Lu₅YNiCu₃ in P4mm
functional: r²SCAN
heat of formation: -0.23 eV/atom

SrAuGe in P63/mmc
functional: r²SCAN
heat of formation: -0.74 eV/atom

Ni₃CdZn₂ in P4/mmm
functional: r²SCAN
heat of formation: -0.14 eV/atom

Cd2SbI in P-4m2
functional: r2SCAN+rVV10
heat of formation: -0.27 eV/atom

BaIrB in P4/nmm
functional: r2SCAN+rVV10
heat of formation: -0.47 eV/atom

Co3Al2Si4 in P-3m1
functional: r²SCAN
heat of formation: -0.35 eV/atom

Ti₂CCl₂ MXene
functional: r²SCAN
heat of formation: -1.60 eV/atom

HgInGaSe₂ in P3m1
functional: r2SCAN+rVV10
heat of formation: -0.46 eV/atom